{"formula": "Ni adatom on CsCl-structured NiAl(211) with mixed Al–Ni termination", "case": "without surface reconstruction", "xc": "DFT (PBEsol)", "remark": "the same calculation in r2SCAN missed its lab check on pure metals' adatoms; its lowest form is Ni on Al's site plus Al adatom", "hopping barrier across [01-1] measured from the deepest metastable state on the hop path [eV]": 0.51}
{"formula": "gaseous C2H5⁻", "case": "singlet, anion of: ethyl radical", "xc": "ωB97X-D3(BJ)", "remark": "more diffuse functions might bind the anion more; the ion is at best metastable", "r(C-C) [Å]": 1.533, "length of the shortest C-H bond [Å]": 1.101, "max. C-H bond distance [Å]": 1.119}
{"formula": "gaseous SiH2(NsBu2)", "case": "name: (di-sec-butylamido)dihydridosilicon", "xc": "binary-encounter-Bethe (BEB) theory on Hartree-Fock orbitals with an ωB97M-V threshold", "remark": "not checked against measurements", "total electron-impact ionization cross section at 50 eV [Å²]": 25.2, "total electron-impact ionization cross section at 70 eV [Å²]": 26.8, "total electron-impact ionization cross section at 100 eV [Å²]": 26.0, "total electron-impact ionization cross section at 200 eV [Å²]": 20.5, "total electron-impact ionization cross section at 500 eV [Å²]": 11.9, "total electron-impact ionization cross section at 1000 eV [Å²]": 7.19}
{"formula": "monoclinic HfO2", "sg": "P21/c", "case": "Si on Hf's site next to interstitial Cu, charge -1, C1 symmetry, local vibrational mode: the 2nd highest of 2, mainly a stretch of O-Si", "xc": "r2SCAN meta-GGA", "remark": "may lie within the host's longitudinal optical band", "kinetic energy distribution (KED) fraction for the more strongly contributing of 2 O atoms located 1.68 Å from the defect Si": 0.55, "fraction of the mode's kinetic energy localized on the defect's Si atom": 0.18, "squared amplitude of the normalized mass-weighted eigenvector on an O atom close to the defect": 0.09, "KE(O)/KE(mode) for O at 1.68 Å from defect Si (lower ratio of 2 such atoms)": 0.03}